First-principles data

1. Ti6NbMn2 [C2/m]: DFT (r2SCAN) real permittivity ε′ at 633 nm 3.4, imaginary permittivity ε″ at 633 nm 30